Computed values

[r²SCAN] Ir5Pt4 (I4/mmm): mean atomic volume = 15 Å³ per atom
[r²SCAN] RuPt (R-3m): density of states at the Fermi level = 0.86 per eV per atom
[r²SCAN] Ti6AlBi2 (P-62m): Ti 3d partial density of states at the Fermi level per eV per Ti atom = 0.35, Al 3p partial density of states at the Fermi level per eV per Al atom = 0.018, Bi 6s partial density of states at the Fermi level per eV per Bi atom = 0.001, Bi 6p partial density of states at the Fermi level per eV per Bi atom = 0.014
[r2SCAN+rVV10 shifted to the HSE06 gap] Tl4ScPu3S8 (R-3m): n(0) = 2.62, clamped-ion dielectric permittivity ε(∞) = 6.84, RI at 589 nm = 2.93, long-wavelength Δn = 0.105, birefringence Δn at 589 nm = 0.327, direct absorption onset at α = 1 μm⁻¹ = 2.20 eV
[r2SCAN+U+rVV10] K2LiVBr6 (C2/m): mean atomic volume = 28 Å³ per atom
[r²SCAN] Mn2AlCr3Se8 (R-3m): site-projected magnetic moment of Mn = 4.24 Bohr magnetons, site-projected magnetic moment of Al = 0.07 Bohr magnetons, site-projected magnetic moment of Cr = 3.05 Bohr magnetons
[r²SCAN] Ba2CuGe2Si (Fmmm): density of states at the Fermi level = 0.15 per eV per atom
[r²SCAN] CuZn2Ga8 (P4/mmm): C_abs/V of a small sphere in water (400–700 nm) = 3.2 μm²/μm³, C_abs/V of a small sphere in water (700–1350 nm) = 0.98 μm²/μm³
[r²SCAN] RuIr (Pmmn): 450 nm reflectance = 73 %, 550 nm reflectance = 68 %, 633 nm reflectance = 64 %, 650 nm reflectance = 64 %
[r²SCAN] MgAs2O4 (P42/mbc): magnitude of the As quadrupole coupling constant = 220 MHz, highest nuclear quadrupole resonance frequency of arsenic = 111 MHz
[r2SCAN shifted to the HSE06 gap + SOC] FrK2Au3Bi2 (R-3m): n(0) = 3.37, clamped-ion dielectric permittivity ε(∞) = 11.4, RI at 589 nm = 4.03, long-wavelength Δn = 0.022, birefringence Δn at 589 nm = 0.250, direct absorption onset at α = 1 μm⁻¹ = 1.08 eV
[r²SCAN] Fr2Li2SiO4 (P-1): electron band mass = 0.40 m0
[r²SCAN] Sc5MgGa4 (P4/mmm) (remark: metallic, and in good metals electrons carry most of the heat): Pugh ratio (K/G) = 1.98, longitudinal sound velocity vL = 5.24 km s⁻¹, transverse sound velocity = 2.88 km s⁻¹, vm = 3.21 km s⁻¹, Debye temp. = 355 K, theoretical minimum κL = 0.85 W/mK
[r²SCAN] Ni5PdPt4 (P4/mmm): ΔEf = -0.1 eV/atom
[r²SCAN] Hf2Pd2In (P4/mbm): CIELAB lightness L* = 77, a* = 1, b* coordinate in CIELAB colour space = 0.00, CIELAB chroma C* = 1
[r²SCAN] SrPt2SnSb (P21/m): CIELAB lightness L* = 79, a* = 3, b* coordinate in CIELAB colour space = 10, CIELAB chroma C* = 10
[r²SCAN] ScRhSn (P63/mmc): CIELAB lightness L* = 75, a* = 1, b* coordinate in CIELAB colour space = 2, CIELAB chroma C* = 2
[r²SCAN] Fe2ZnC (R-3m): ΔEf = 0.2 eV/atom
[r2SCAN+U] BaGaUO5 (C2/c): mean atomic volume = 16 Å³ per atom
[r2SCAN+rVV10] Na3CaEu2BiSb2 (Amm2): average Bader volume per Na atom = 10.0 Å3, average Bader volume per Ca atom = 17.3 Å3, average Bader volume per Eu atom = 25.3 Å3, average Bader volume per Bi atom = 61.5 Å3, average Bader volume per Sb atom = 55.2 Å3
[r²SCAN] Ta6NbPd (Cmmm): bulk elastic modulus = 201 GPa
[r²SCAN] AgGa4Al (C2/c): unscreened intraband plasma energy = 7.33 eV, minimum unscreened plasma energy over polarizations = 6.52 eV, lowest plasmon energy ħω_pl = 13.55 eV, plasmonic quality factor −ε1/ε2 at 633 nm = 1.3, absorptance averaged over the solar spectrum in the opaque limit = 15 %, light transmittance τv of a 10 nm layer = 11 %
[r²SCAN] Ti2Ni3PdAl2 (P-4m2): Ti 3d electron count per atom (filled states) = 2.9, mean energy of the filled titanium 3d states measured from the Fermi level = -2.55 eV, Ni 3d electron count per atom (filled states) = 8.9, mean energy of the filled nickel 3d states measured from the Fermi level = -2.32 eV, Pd 4d electron count per atom (filled states) = 9.2, mean energy of the filled palladium 4d states measured from the Fermi level = -4.38 eV
[HSE06] Sr2FeSbO6 (C2/m): computed VBM–CBM gap = 3.5 eV